Calculated properties

Task: estimate the r2SCAN with HSE06 band edges result for Hg vacancy in AgCuHgSiS4 (space group I-4) (remark: further charges may be stable).
Answer: transition level ε(+2/-1) measured from the VBM 0.08 eV, transition level ε(+2/-1) measured down from the CBM 1.39 eV, transition level ε(-1/-2) measured from the VBM 0.34 eV and transition level ε(-1/-2) measured down from the CBM 1.12 eV

Task: estimate the DD-RSH-CAM result for Li_Ca in Ca₂B₆O₁₁ (space group No. 14) (at (0.42, 0.16, 0.64) on a 4e lattice site) (remark: further charges may be stable).
Answer: acceptor ionization energy (0/-1) 2.59 eV and transition level ε(0/-1) measured down from the CBM 7.36 eV

Task: estimate the HSE06 result for O_F in AgSO₃F (space group No. 4) (Wyckoff position 2a (0.26, 0.12, 0.53)) (remark: further charges may be stable).
Answer: acceptor ionization energy (0/-1) 1.00 eV and transition level ε(0/-1) measured down from the CBM 3.39 eV

Q: What does r2SCAN+rVV10 with HSE06 band edges give for P_In in strontium indium phosphide Sr₃In₂P₄ (space group No. 58) (remark: further charges may be stable)?
A: The transition level ε(+2/0) measured from the VBM is 0.64 eV, the transition level ε(+2/0) measured down from the CBM is 0.69 eV, the transition level ε(0/-2) measured from the VBM is 1.15 eV and the transition level ε(0/-2) measured down from the CBM is 0.18 eV.

Q: What does HSE06 give for interstitial Ag in AgCu2PSe4 (space group I-42m)?
A: The transition level ε(+1/0) measured from the VBM is 1.24 eV and the donor ionization energy (+1/0) is 0.01 eV.

Task: estimate the r2SCAN+rVV10 with HSE06 band edges result for V_Y in Y₄GeTe₄ (space group No. 12) (4i position, fractional coordinates 0.41, 0, 0.09) (remark: further charges may be stable).
Answer: transition level ε(+1/-2) measured from the VBM 0.13 eV and transition level ε(+1/-2) measured down from the CBM 0.04 eV

Task: estimate the r2SCAN+rVV10 with HSE06 band edges result for Zr on Pr's site in PrOBr (space group P4/nmm) (remark: 4f levels left out).
Answer: transition level ε(+1/0) measured from the VBM 4.04 eV and donor ionization energy (+1/0) 1.49 eV

Task: estimate the r2SCAN+rVV10 with HSE06 band edges result for Csᵢ in cesium thulium sulfide CsTmS₂ (space group No. 166) (remark: 4f levels left out).
Answer: transition level ε(+1/0) measured from the VBM 2.95 eV and donor ionization energy (+1/0) 0.05 eV

Task: estimate the HSE06 result for O_N in C₁₂H₁₆CaK₂N₁₂O₁₆ (space group No. 12) (Wyckoff position 4g (0, 0.15, 0)).
Answer: transition level ε(+1/-1) measured from the VBM 4.24 eV and transition level ε(+1/-1) measured down from the CBM 1.96 eV

Task: estimate the HSE06 result for the C_N-Ti_Al complex in aluminum nitride AlN (remark: C_N–Ti_Al(+4) may not be converged).
Answer: transition level ε(+4/+1) measured from the VBM 0.01 eV and transition level ε(+4/+1) measured down from the CBM 5.59 eV

Q: What does r2SCAN+rVV10 with HSE06 band edges give for V_Te in BiSb₃Te₆ (space group No. 11) (at (0.57, 0.25, 0.89) on a 2e lattice site) (remark: further charges may be stable)?
A: The transition level ε(+2/0) measured from the VBM is 0.31 eV and the transition level ε(+2/0) measured down from the CBM is 0.30 eV.

Task: estimate the HSE06 result for F on Se's site in Li8N2Se (space group I41md).
Answer: transition level ε(+1/0) measured from the VBM 1.75 eV, donor ionization energy (+1/0) 1.25 eV, acceptor ionization energy (0/-1) 2.52 eV and transition level ε(0/-1) measured down from the CBM 0.48 eV

Task: estimate the DD-RSH-CAM result for V_C in LiB₁₃C₂ (space group No. 74).
Answer: transition level ε(+2/+1) measured from the VBM 0.20 eV, transition level ε(+2/+1) measured down from the CBM 3.42 eV, transition level ε(+1/0) measured from the VBM 0.54 eV, donor ionization energy (+1/0) 3.09 eV, acceptor ionization energy (0/-1) 1.42 eV and transition level ε(0/-1) measured down from the CBM 2.21 eV

Q: What does HSE06 give for the Cl_S-V_Mo complex in molybdenite (MoS₂) (space group No. 194) (remark: Cl_S–v_Mo(-3) may not be converged)?
A: The transition level ε(-2/-3) measured from the VBM is 1.42 eV and the transition level ε(-2/-3) measured down from the CBM is 0.02 eV.

Q: What does r2SCAN+rVV10 with HSE06 band edges give for Hᵢ in La₂GeI₂ (space group No. 166) (remark: further charges may be stable)?
A: The transition level ε(+1/-1) measured from the VBM is 0.59 eV and the transition level ε(+1/-1) measured down from the CBM is 0.11 eV.

Task: estimate the r2SCAN with HSE06 band edges result for Si_Al in MgTiIrAl intermetallic (space group No. 216).
Answer: transition level ε(+1/0) measured from the VBM 1.61 eV and donor ionization energy (+1/0) 0.01 eV

Task: estimate the DD-RSH-CAM result for Mg_Na in sodium magnesium sulfide Na₆MgS₄ (space group No. 186) (6c site (0.15, 0.85, 0)) (remark: further charges may be stable).
Answer: transition level ε(+1/-1) measured from the VBM 4.66 eV and transition level ε(+1/-1) measured down from the CBM 0.20 eV

Q: What does r2SCAN give for the C_Al-Y_Al complex in corundum (Al₂O₃) (remark: C_Al–Y_Al(-3) can rearrange into a lower defect; C_Al–Y_Al(-3) is lower with its parts further apart; C_Al–Y_Al(-3) has rearranged away from the named sites; C_Al–Y_Al(-4) has rearranged away from the named sites; the host may rearrange around C_Al–Y_Al(-4))?
A: The transition level ε(-3/-4) measured from the VBM is 5.26 eV.

Q: What does r2SCAN with HSE06 band edges give for Al_N in calcium aluminum nitride Ca₃Al₂N₄ (space group No. 15) (crystallographic site 8f, atomic coordinates (0.12, 0.32, 0.02))?
A: The transition level ε(+1/0) measured from the VBM is 1.78 eV, the donor ionization energy (+1/0) is 1.97 eV, the acceptor ionization energy (0/-1) is 2.50 eV, the transition level ε(0/-1) measured down from the CBM is 1.25 eV, the transition level ε(-1/-2) measured from the VBM is 3.17 eV and the transition level ε(-1/-2) measured down from the CBM is 0.58 eV.

Task: estimate the HSE06 result for Al_Hf in hafnium zirconium oxide Hf₃ZrO₈ (space group No. 121) (Wyckoff position 2a (0, 0, 0)).
Answer: transition level ε(+1/-1) measured from the VBM 1.56 eV and transition level ε(+1/-1) measured down from the CBM 4.62 eV

Q: What does HSE06 give for Mg_Cu in LaBiCu₂O₂Se₂ (space group No. 99)?
A: The transition level ε(+1/0) measured from the VBM is 1.01 eV and the donor ionization energy (+1/0) is 0.00 eV.

Q: What does r2SCAN give for the La_Hf-Sc_Hf complex in hafnium zirconium oxide HfZrO₄ (space group No. 7) (ordered alloy) (remark: the host may rearrange around La_Hf–Sc_Hf(+2); the host may rearrange around La_Hf–Sc_Hf(+1))?
A: The transition level ε(+2/+1) measured from the VBM is -0.16 eV.

Task: estimate the r2SCAN with HSE06 band edges result for Li_Zn in zinc rhodium fluoride ZnRhF₅ (space group No. 15) (remark: further charges may be stable).
Answer: acceptor ionization energy (0/-1) 1.38 eV and transition level ε(0/-1) measured down from the CBM 1.85 eV

Task: estimate the r2SCAN with HSE06 band edges result for Se on Al's site in chalcopyrite AgAlSe2 (space group I-42d).
Answer: transition level ε(-2/-3) measured from the VBM 2.19 eV and transition level ε(-2/-3) measured down from the CBM 0.12 eV